Computed values

Q: What does rSCAN give for In₂SbBi (space group I-42d, No. 122) (remark: doubtful: it includes the strain energy of another functional's geometry)?
A: The E_form is -0.16 eV/atom.

Q: What does MS-PBEl give for Al₃NbTi₂ (space group Cmmm, No. 65) (remark: doubtful: it includes the strain energy of another functional's geometry)?
A: The E_form is -0.40 eV/atom.

Task: estimate the vdW-DF2 result for Cd₂Mg₂S₃Te (space group P3m1, No. 156) (remark: doubtful: it includes the strain energy of another functional's geometry).
Answer: E_form -1.07 eV/atom

Q: What does GGA-PBEsol give for AgBa₅ (space group P4/mmm, No. 123)?
A: The E_form is -0.05 eV/atom.

Q: What does SevenNet-l3i5 (machine-learned potential) give for KInF3 (space group R-3)?
A: The E_form is -2.55 eV/atom.

Task: estimate the HSE result for Fe₄Ca₄P₄CN₃ (space group I4mm, No. 107).
Answer: E_form -0.50 eV/atom

Q: What does GGA-PBEsol give for Sn₂Cu₃Pd₄ (space group C2/m, No. 12)?
A: The E_form is -0.35 eV/atom.

Task: estimate the r²SCAN result for Ag₃CuTh₄As₄O₄ (space group I-42m, No. 121).
Answer: E_form -2.08 eV/atom

Q: What does BEEF-vdW give for GaIn₆As₇ (space group R3m, No. 160)?
A: The E_form is -0.23 eV/atom.

Task: estimate the GGA-PBEsol result for Sc₄Y₄As₄Bi₃Sb (space group R3m, No. 160).
Answer: E_form -1.18 eV/atom

Task: estimate the HSE result for TaCu₂LiSe₂S₂ (space group P2, No. 3).
Answer: E_form -0.89 eV/atom

Task: estimate the r²SCAN result for Hf2Zr3TiFeSe2 (space group Cm).
Answer: E_form -0.62 eV/atom

Q: What does r2SCAN+rVV10 give for Zn₂Hg₂CdSe₅ (space group R3m, No. 160)?
A: The E_form is -0.53 eV/atom.

Task: estimate the PET-OMat-S (machine-learned potential) result for V3CrSe8 (space group R-3m) (remark: doubtful: it includes the strain energy of another functional's geometry).
Answer: E_form -0.62 eV/atom

Q: What does PET-OMat-S (machine-learned potential) give for Al₃AgTi₂ (space group Cmmm, No. 65)?
A: The E_form is -0.33 eV/atom.

Q: What does SevenNet-0 (machine-learned potential) give for RbICl (space group P-1, No. 2)?
A: The E_form is -1.42 eV/atom.